First-principles data

MS-PBEl predicts that orthorhombic ordered Mg0.5Zn0.5S0.75Te0.25 (space group Cmmm, #65) has a formation energy of -0.78 eV per atom.

LDA gives orthorhombic Ti3SnO8 (space group C222, #21) a volume of 11.8 Å³ per atom.

LDA gives γ-TiCu a density of states within about 0.2 eV of the Fermi level of 0.622 states/eV per atom and a mean Fermi velocity of 3.872 10⁵ m/s.

SevenNet-0 (machine-learned potential) gives Ge3CO8 (space group C2) a lowest optical phonon at the zone centre (negative if imaginary) of 43.55 cm⁻¹.

vdW-DF2 predicts that CaCrMnP2 (space group I-4m2) (-3% biaxial strain in the (100) plane) has a computed band gap of 0.00 eV.

PBEsol gives orthorhombic ordered Sn0.5Si0.5HfO4 (space group Immm, #71) (remark: without LO-TO splitting) a highest zone-center phonon frequency of 805 cm⁻¹.

optB86b-vdW gives cubic Ca2Sn (space group Fm-3m, #225) (constrained to the Ca2Ge lattice) a lowest optical phonon at the zone centre (negative if imaginary) of 182.2 cm⁻¹.

MACE-MPA-0 (machine-learned potential) predicts that hexagonal Pt6Ge2S (space group P-62m, #189) (remark: doubtful: it relaxed to a cell whose proportions differ from the given one's by over 8%) has an elastic constant C11 of 180.9 GPa, an elastic constant C12 of 229.4 GPa, an elastic constant C13 of 156.8 GPa, an elastic constant C33 of 171.2 GPa and an elastic constant C44 of 13.45 GPa.

r2SCAN predicts that cubic TaPtAl (space group F-43m, #216) has a volume of 18.3 Å³ per atom.

HSE06 gives tetragonal Fr2MnI2Cl4 (space group I4/mmm, #139) (ε_biax = +0.5% in the (001) plane) a computed band gap of 1.07 eV.

r2SCAN gives orthorhombic Ta4ZrNbW2Co4 (space group Amm2, #38) ((001) biaxial strain, ε_∥ = +1.5%, ε_⊥ = 0) (remark: without LO-TO splitting) a highest zone-center phonon frequency of 310 cm⁻¹.

vdW-DF-cx predicts that orthorhombic HfNbN2 (space group Pmma, #51) has a volume of 11.1 Å³ per atom.